Computed values

Within MACE-MPA-0+D3(BJ) (machine-learned potential), Si₄SOSe₆ (Cm) is found to have an E_f of -0.7 eV atom⁻¹.
Within r²SCAN, CaMgV₄O₁₀ (Amm2) is found to have an E_f of -2.8 eV atom⁻¹.